tetragonal Bi2FeO6 [P42/mnm], titanium on the bismuth site, 1 out of 8 / PBEsol+DMFT / maximum PM-phase persistent d-shell moment 4.674 μ_B / largest equal-time local magnetic moment of any d shell 4.708 μ_B
monoclinic Ni4PtPd3Fe4Co4 [C2/m] / PBEsol+DMFT / maximum PM-phase persistent d-shell moment 2.539 μ_B / largest equal-time local magnetic moment of any d shell 2.763 μ_B
tetragonal AlFe2W(110) slab [P4/mmm], 4.0 Å thick film / PBEsol+DMFT / maximum PM-phase persistent d-shell moment 1.010 μ_B / largest equal-time local magnetic moment of any d shell 2.029 μ_B / quasiparticle mass enhancement 2.328
trigonal CoRh2(10-10) slab [P-3m1], 4.6 Å thick film / PBEsol+DMFT / maximum PM-phase persistent d-shell moment 1.474 μ_B / largest equal-time local magnetic moment of any d shell 1.857 μ_B / quasiparticle mass enhancement 2.423
orthorhombic SnMnSb2O8 [Cmmm] / PBEsol+DMFT (remark: not the ground state) / maximum PM-phase persistent d-shell moment 4.804 μ_B / largest equal-time local magnetic moment of any d shell 4.824 μ_B
trigonal Zn2Ni2Ge [P-3m1] / PBEsol+DMFT / maximum PM-phase persistent d-shell moment 0.044 μ_B / largest equal-time local magnetic moment of any d shell 0.932 μ_B / quasiparticle mass enhancement 1.162
rhombohedral Ni5Fe2 [R-3m] / PBEsol+DMFT / maximum PM-phase persistent d-shell moment 1.801 μ_B / largest equal-time local magnetic moment of any d shell 2.376 μ_B
orthorhombic NiRh4La2As3 [C222], gold on the rhodium site (site 2 of 3), 1 out of 12 / PBEsol+DMFT / maximum PM-phase persistent d-shell moment 0.323 μ_B / largest equal-time local magnetic moment of any d shell 1.218 μ_B
stannite SnZnCu2S4, chromium on the copper site, 1 out of 8 / PBEsol+DMFT / maximum PM-phase persistent d-shell moment 4.656 μ_B / largest equal-time local magnetic moment of any d shell 4.694 μ_B
tetragonal Cr4ZnMnS8 [I-4m2], tin on the chromium site, 1 out of 8 / PBEsol+DMFT / maximum PM-phase persistent d-shell moment 4.709 μ_B / largest equal-time local magnetic moment of any d shell 4.742 μ_B
ZnCuS2 [P-4m2] / PBEsol+DMFT / maximum PM-phase persistent d-shell moment 0.045 μ_B / largest equal-time local magnetic moment of any d shell 0.515 μ_B / quasiparticle mass enhancement 1.034
cubic CoRhMnSi [F-43m], gallium on the cobalt site, 1 out of 8 / PBEsol+DMFT / maximum PM-phase persistent d-shell moment 3.611 μ_B / largest equal-time local magnetic moment of any d shell 3.757 μ_B
orthorhombic CuSr2SO2 [Immm] / PBEsol+DMFT / maximum PM-phase persistent d-shell moment 0.021 μ_B / largest equal-time local magnetic moment of any d shell 0.498 μ_B / quasiparticle mass enhancement 1.017
trigonal Cr3Ti3CN5 [P3m1] / PBEsol+DMFT (remark: not the ground state) / maximum PM-phase persistent d-shell moment 2.796 μ_B / largest equal-time local magnetic moment of any d shell 3.039 μ_B
CuAu-type IrNb, aluminum on the niobium site, with 25% aluminum / PBEsol+DMFT / maximum PM-phase persistent d-shell moment 0.105 μ_B / largest equal-time local magnetic moment of any d shell 1.711 μ_B
tetragonal RuMnSe2 [P-4m2], two-dimensional crystal, 4-layer-thick film / PBEsol+DMFT / maximum PM-phase persistent d-shell moment 2.867 μ_B / largest equal-time local magnetic moment of any d shell 3.257 μ_B
orthorhombic CoSrN2 [Cmce] / PBEsol+DMFT / maximum PM-phase persistent d-shell moment 0.227 μ_B / largest equal-time local magnetic moment of any d shell 1.605 μ_B / quasiparticle mass enhancement 1.250
tetragonal NiCu5Sb2 [I4/mmm] / PBEsol+DMFT / maximum PM-phase persistent d-shell moment 0.113 μ_B / largest equal-time local magnetic moment of any d shell 0.956 μ_B / quasiparticle mass enhancement 1.173
cubic perovskite MoBaO3 [Pm-3m] / PBEsol+DMFT / maximum PM-phase persistent d-shell moment 0.618 μ_B / largest equal-time local magnetic moment of any d shell 1.808 μ_B
tetragonal Al2CuRh2FeTi2 [P-4m2], neutral antisite titanium on the iron sublattice, simulation box of 32 atoms / PBEsol+DMFT / maximum PM-phase persistent d-shell moment 0.585 μ_B / largest equal-time local magnetic moment of any d shell 1.736 μ_B
Ni3AgSn2Sb [Cm], (010) surface, 8.2 Å film / PBEsol+DMFT / maximum PM-phase persistent d-shell moment 0.148 μ_B / largest equal-time local magnetic moment of any d shell 0.974 μ_B / quasiparticle mass enhancement 1.317
Fe2Al3 [I4/mmm] / PBEsol+DMFT / maximum PM-phase persistent d-shell moment 0.299 μ_B / largest equal-time local magnetic moment of any d shell 1.625 μ_B / quasiparticle mass enhancement 1.450
tetragonal Pt3Fe [P4/mmm] / PBEsol+DMFT / maximum PM-phase persistent d-shell moment 2.913 μ_B / largest equal-time local magnetic moment of any d shell 3.052 μ_B
orthorhombic NiLa5Te2 [Pbam] / PBEsol+DMFT / maximum PM-phase persistent d-shell moment 0.117 μ_B / largest equal-time local magnetic moment of any d shell 1.047 μ_B / quasiparticle mass enhancement 1.051
ZrTiV2Mo4N8 [C2/m] / PBEsol+DMFT / maximum PM-phase persistent d-shell moment 0.279 μ_B / largest equal-time local magnetic moment of any d shell 1.739 μ_B / quasiparticle mass enhancement 1.248
hexagonal Al3FeZr2 [P63/mmc], nickel on the aluminum site, 1 out of 18 / PBEsol+DMFT (remark: not the ground state) / maximum PM-phase persistent d-shell moment 0.644 μ_B / largest equal-time local magnetic moment of any d shell 1.914 μ_B
cubic PtCo4Mo [F-43m], neutral vacancy on the platinum sublattice, simulation box of 24 atoms / PBEsol+DMFT / maximum PM-phase persistent d-shell moment 0.585 μ_B / largest equal-time local magnetic moment of any d shell 1.837 μ_B
Mn3Rh2Se8 [C2/m], Mo substituting for Mn (site 1 of 2), 1 in 6 / PBEsol+DMFT (remark: not the ground state) / maximum PM-phase persistent d-shell moment 4.388 μ_B / largest equal-time local magnetic moment of any d shell 4.444 μ_B
LaCuO3 [R-3c] / PBEsol+DMFT / maximum PM-phase persistent d-shell moment 0.112 μ_B / largest equal-time local magnetic moment of any d shell 0.942 μ_B
monoclinic NbBa2N3(001) slab [C2/c], 6.6 Å thick film / PBEsol+DMFT / maximum PM-phase persistent d-shell moment 0.000 μ_B / largest equal-time local magnetic moment of any d shell 1.579 μ_B
rhombohedral CoFe3Nb2 [R-3m] / PBEsol+DMFT / maximum PM-phase persistent d-shell moment 0.641 μ_B / largest equal-time local magnetic moment of any d shell 1.907 μ_B
tetragonal Fe4Mo [I4/m], neutral antisite iron on the molybdenum sublattice, simulation box of 25 atoms / PBEsol+DMFT / maximum PM-phase persistent d-shell moment 1.685 μ_B / largest equal-time local magnetic moment of any d shell 2.318 μ_B